Computed values

HSE gives triclinic UCs₂I₄Br₂ [P1̄, no. 2] a theoretical Eg of 2.58 eV. r2SCAN+rVV10 predicts that trigonal Sn₄SbTe₇ [P3̄m1, no. 164] has a formation energy of -0.22 eV per atom.